First-principles data

Calculations on Nb on W's site in amorphous W2C (mean over sites) with DFT (r2SCAN) (remark: a learned potential made the glass) yield a Bader charge of Nb of 1.23 e, a Nb Bader volume of 12.8 Å^3, a μ(Nb) of 0 μ_B and a nearest-neighbor distance of Nb of 2.21 angstrom.

With DFT (r2SCAN), we obtain for vacancy-mediated Nb diffusion in rhodium silicide (RhSi) (Pnma) (substitutional on the Rh site, paired with a Rh vacancy, b < a < c setting) a Bader atomic charge of niobium in the transition-state configuration of 1.14 e, a m_Nb at the TS of 0 μ_B, a transition-state relaxation volume of 5.8 Å^3, a nearest niobium-silicon distance at the transition state of 2.51 angstrom and a nearest niobium-rhodium distance at the transition state of 2.79 angstrom.

With DFT (r2SCAN), we obtain for interstitial Nb diffusion in tantalum nitride Ta4N5 (I4/m) a QTAIM charge of Nb in the ground-state configuration of 1.58 e, a magnetic moment of the niobium atom in the minimum-energy configuration of 0 μ_B, a relaxation volume Ω_rel of the lowest-energy state of 7.1 Å^3 and a minimum Nb-N distance in the ground state of 2.21 angstrom.

Calculations on an added Nb atom in trinickel silicide (Ni3Si) (Pm-3m) (on a Ni site, having kicked out the Ni atom) with DFT (r2SCAN) yield a Bader charge on Nb of 1.30 e, a Nb magnetic moment of 0 μ_B, a relaxation volume ΔV_rel of 27.8 Å^3, a minimum Nb-Ni distance of 2.52 angstrom and a minimum Nb-Si distance of 2.66 angstrom.